Formula; Space group; System; Method; Remark; Result; expt.
BiSeBr; P3m1; -; r2SCAN+D3(BJ); -; "onset of the high-absorption region (α ≥ 10/μm) 2.581 eV; reflectance (589 nm) 31.47 %; 589 nm refractive index 3.547; optical extinction coefficient at a wavelength of 589 nm 0.170; 193 nm refractive index 0.616; optical extinction coefficient at a wavelength of 193 nm 1.681"; -
K4NaLiB2P4; Cm; -; DD-RSH-CAM; -; "onset of the high-absorption region (α ≥ 10/μm) 3.612 eV; reflectance (589 nm) 14.72 %; 589 nm refractive index 2.245; optical extinction coefficient at a wavelength of 589 nm 0.000; 193 nm refractive index 1.823; optical extinction coefficient at a wavelength of 193 nm 1.013"; -
4H-Ge; -; applied [11-20]–[1-100] shear of +1.5%; r2SCAN meta-GGA; -; "onset of the high-absorption region (α ≥ 10/μm) 1.791 eV; optical extinction coefficient at a wavelength of 589 nm 1.182; 193 nm refractive index 1.023; optical extinction coefficient at a wavelength of 193 nm 2.733"; unstrained Ge (diamond, Fd-3m): refractive index = 4 (298 K)
Li5AgS4; C2/m; -; r2SCANh; -; "onset of the high-absorption region (α ≥ 10/μm) 1.627 eV; reflectance (589 nm) 36.09 %; 589 nm refractive index 2.092; optical extinction coefficient at a wavelength of 589 nm 1.880; 193 nm refractive index 2.044; optical extinction coefficient at a wavelength of 193 nm 0.761"; -
BeHgCdS3; Imm2; -; HSE06 hybrid DFT; -; "onset of the high-absorption region (α ≥ 10/μm) 3.148 eV; reflectance (589 nm) 21.38 %; 589 nm refractive index 2.713; optical extinction coefficient at a wavelength of 589 nm 0.122; 193 nm refractive index 2.445; optical extinction coefficient at a wavelength of 193 nm 1.302"; -
Zr2SOH2Br2; Pm; +3.6% shear strain between [100] and [010]; r2SCAN+D3(BJ); -; "onset of the high-absorption region (α ≥ 10/μm) 2.979 eV; reflectance (589 nm) 21.61 %; 589 nm refractive index 2.737; optical extinction coefficient at a wavelength of 589 nm 0.000; 193 nm refractive index 2.131; optical extinction coefficient at a wavelength of 193 nm 1.756"; -
BeCu2GeS4; I-4; -1.5% biaxial (001) strain at constant perpendicular cell length; HSE12s; -; "onset of the high-absorption region (α ≥ 10/μm) 3.307 eV; reflectance (589 nm) 21.61 %; 589 nm refractive index 2.738; optical extinction coefficient at a wavelength of 589 nm 0.000; 193 nm refractive index 2.771; optical extinction coefficient at a wavelength of 193 nm 1.079"; -
H4MnO2F2; C2/m; -; HSE12s; -; "onset of the high-absorption region (α ≥ 10/μm) 9.491 eV; reflectance (589 nm) 3.241 %; 589 nm refractive index 1.439; optical extinction coefficient at a wavelength of 589 nm 0.000; 193 nm refractive index 1.525; optical extinction coefficient at a wavelength of 193 nm 0.011"; -
chalcopyrite MgSiAs2; -; (100) in-plane biaxial strain of -3%; SCAN; -; "onset of the high-absorption region (α ≥ 10/μm) 2.634 eV; reflectance (589 nm) 30.84 %; 589 nm refractive index 3.498; optical extinction coefficient at a wavelength of 589 nm 0.009; 193 nm refractive index 1.634; optical extinction coefficient at a wavelength of 193 nm 2.481"; -
AuCl3; P21/c; +2.25% biaxial strain in the (001) plane; rev-vdW-DF2; -; "onset of the high-absorption region (α ≥ 10/μm) 1.553 eV; reflectance (589 nm) 26.27 %; 589 nm refractive index 2.154; optical extinction coefficient at a wavelength of 589 nm 1.319; 193 nm refractive index 2.015; optical extinction coefficient at a wavelength of 193 nm 0.242"; -
Ga3Al2P4Sb; R3m; -2.25% biaxial strain in the (11-20) plane; TASK; -; "onset of the high-absorption region (α ≥ 10/μm) 3.150 eV; reflectance (589 nm) 26.07 %; 589 nm refractive index 3.086; optical extinction coefficient at a wavelength of 589 nm 0.018; 193 nm refractive index 2.055; optical extinction coefficient at a wavelength of 193 nm 2.914"; -
KBa2O6I; R-3; -; r2SCAN50; -; "onset of the high-absorption region (α ≥ 10/μm) 9.555 eV; reflectance (589 nm) 6.073 %; 589 nm refractive index 1.654; optical extinction coefficient at a wavelength of 589 nm 0.000; 193 nm refractive index 1.757; optical extinction coefficient at a wavelength of 193 nm 0.000"; -
MgAl2O4 spinel; Fd-3m; +0.75% uniaxial strain parallel to [111]; DSH; doubtful: the k-mesh, or the interpolation on it, may be too coarse; onset of the high-absorption region (α ≥ 10/μm) 9.119 eV; -
alpha-quartz SiO2; P3_221; applied [11-20]–[0001] shear of +2.4%; r2SCAN meta-GGA; -; "onset of the high-absorption region (α ≥ 10/μm) 8.420 eV; reflectance (589 nm) 4.537 %; 589 nm refractive index 1.541; optical extinction coefficient at a wavelength of 589 nm 0.000; 193 nm refractive index 1.670; optical extinction coefficient at a wavelength of 193 nm 0.000"; unstrained SiO2 (quartz, P3121): refractive index = 1.55 (rounded)
Cu2SO3; P2_1/c; (010) in-plane biaxial strain of +1.6%; HSE06 hybrid DFT; -; "onset of the high-absorption region (α ≥ 10/μm) 3.827 eV; reflectance (589 nm) 13.35 %; 589 nm refractive index 2.152; optical extinction coefficient at a wavelength of 589 nm 0.000; 193 nm refractive index 1.948; optical extinction coefficient at a wavelength of 193 nm 0.920"; -
cubic SrTiO3; -; applied [001]–[110] shear of +4.5%; OFR2; -; "onset of the high-absorption region (α ≥ 10/μm) 2.728 eV; reflectance (589 nm) 22.19 %; 589 nm refractive index 2.781; optical extinction coefficient at a wavelength of 589 nm 0.008; 193 nm refractive index 1.839; optical extinction coefficient at a wavelength of 193 nm 0.739"; unstrained SrTiO3 (Pm-3m): refractive index = 2.3853 (at 640 nm)
As2SSe2; C2/m; at 1 gigapascals; HSE06+D3(BJ); doubtful; onset of the high-absorption region (α ≥ 10/μm) 1.518 eV; -
AgAlSe2; P-4m2; -1.5% biaxial strain in the (001) plane; HSE06 hybrid DFT; -; "onset of the high-absorption region (α ≥ 10/μm) 3.812 eV; reflectance (589 nm) 19.42 %; 589 nm refractive index 2.572; optical extinction coefficient at a wavelength of 589 nm 0.087; 193 nm refractive index 2.345; optical extinction coefficient at a wavelength of 193 nm 1.539"; unstrained AgAlSe2 (chalcopyrite, I-42d): refractive index = 2.47
Ba2HfGeO6; P4/mmm; -; HSE12s; -; "onset of the high-absorption region (α ≥ 10/μm) 6.225 eV; reflectance (589 nm) 11.12 %; 589 nm refractive index 2.001; optical extinction coefficient at a wavelength of 589 nm 0.000; 193 nm refractive index 2.486; optical extinction coefficient at a wavelength of 193 nm 0.215"; -
CaGeP2O8; C2/c; -; DFT (PBEsol); -; "onset of the high-absorption region (α ≥ 10/μm) 5.437 eV; reflectance (589 nm) 8.332 %; 589 nm refractive index 1.812; optical extinction coefficient at a wavelength of 589 nm 0.000; 193 nm refractive index 1.994; optical extinction coefficient at a wavelength of 193 nm 0.294"; -
HfZrTi2O8; P-42m; -; TASK; -; "onset of the high-absorption region (α ≥ 10/μm) 3.608 eV; reflectance (589 nm) 17.32 %; 589 nm refractive index 2.425; optical extinction coefficient at a wavelength of 589 nm 0.000; 193 nm refractive index 2.385; optical extinction coefficient at a wavelength of 193 nm 1.060"; -
Sr2Ca2Bi2Se; I4/mmm; at 1 GPa; ωB97X; -; "onset of the high-absorption region (α ≥ 10/μm) 4.739 eV; reflectance (589 nm) 17.17 %; 589 nm refractive index 2.415; optical extinction coefficient at a wavelength of 589 nm 0.000; 193 nm refractive index 2.927; optical extinction coefficient at a wavelength of 193 nm 1.845"; -
InAlCl6; C2; -; DD-PBE0; -; "onset of the high-absorption region (α ≥ 10/μm) 6.887 eV; reflectance (589 nm) 7.292 %; 589 nm refractive index 1.740; optical extinction coefficient at a wavelength of 589 nm 0.000; 193 nm refractive index 2.039; optical extinction coefficient at a wavelength of 193 nm 0.000"; -
Sn2Cd2S3Se; Pmm2; -; CAM-B3LYP; -; "onset of the high-absorption region (α ≥ 10/μm) 4.352 eV; reflectance (589 nm) 15.97 %; 589 nm refractive index 2.331; optical extinction coefficient at a wavelength of 589 nm 0.000; 193 nm refractive index 2.814; optical extinction coefficient at a wavelength of 193 nm 0.804"; -
Pb4CdSeTe4; I4/mmm; -; SCAN; -; "onset of the high-absorption region (α ≥ 10/μm) 1.307 eV; reflectance (589 nm) 63.36 %; 589 nm refractive index 5.382; optical extinction coefficient at a wavelength of 589 nm 4.245; 193 nm refractive index 1.237; optical extinction coefficient at a wavelength of 193 nm 1.252"; -
MgCd3SeTe3; P3m1; (0001) in-plane biaxial strain of -3.6%; DFT (PBEsol); -; "onset of the high-absorption region (α ≥ 10/μm) 2.495 eV; reflectance (589 nm) 26.96 %; 589 nm refractive index 3.120; optical extinction coefficient at a wavelength of 589 nm 0.336; 193 nm refractive index 1.469; optical extinction coefficient at a wavelength of 193 nm 2.184"; -
Lu2TaNbO8; P2; -; HSE03; -; "onset of the high-absorption region (α ≥ 10/μm) 5.426 eV; reflectance (589 nm) 14.62 %; 589 nm refractive index 2.238; optical extinction coefficient at a wavelength of 589 nm 0.000; 193 nm refractive index 2.818; optical extinction coefficient at a wavelength of 193 nm 1.014"; -
RbAlS2; Immm; -; r2SCAN+D3(BJ); -; "onset of the high-absorption region (α ≥ 10/μm) 5.003 eV; reflectance (589 nm) 10.38 %; 589 nm refractive index 1.951; optical extinction coefficient at a wavelength of 589 nm 0.000; 193 nm refractive index 2.569; optical extinction coefficient at a wavelength of 193 nm 1.282"; -
BaAs3; P2_1/c; in the BaP3 lattice; DFT (PBEsol); -; "onset of the high-absorption region (α ≥ 10/μm) 0.982 eV; reflectance (589 nm) 46.46 %; 589 nm refractive index 4.059; optical extinction coefficient at a wavelength of 589 nm 2.175; 193 nm refractive index 1.307; optical extinction coefficient at a wavelength of 193 nm 2.547"; -
Sn3P4; P-43m; (111) in-plane biaxial strain of +0.8%; DD-RSH-CAM; -; "onset of the high-absorption region (α ≥ 10/μm) 1.982 eV; reflectance (589 nm) 39.24 %; 589 nm refractive index 4.248; optical extinction coefficient at a wavelength of 589 nm 0.652; 193 nm refractive index 1.369; optical extinction coefficient at a wavelength of 193 nm 2.573"; -
N; Immm; at 1.5 gigapascals; LAK; -; "onset of the high-absorption region (α ≥ 10/μm) 8.517 eV; reflectance (589 nm) 3.556 %; 589 nm refractive index 1.465; optical extinction coefficient at a wavelength of 589 nm 0.000; 193 nm refractive index 1.621; optical extinction coefficient at a wavelength of 193 nm 0.000"; N2 (solid) at ambient pressure: refractive index = 1.22 (at 488 nm, 60 K)
Al3B3N3SbP2; P31m; -; GW (G0W0 from HSE06); -; "onset of the high-absorption region (α ≥ 10/μm) 3.707 eV; reflectance (589 nm) 22.78 %; 589 nm refractive index 2.825; optical extinction coefficient at a wavelength of 589 nm 0.041; 193 nm refractive index 2.630; optical extinction coefficient at a wavelength of 193 nm 1.798"; -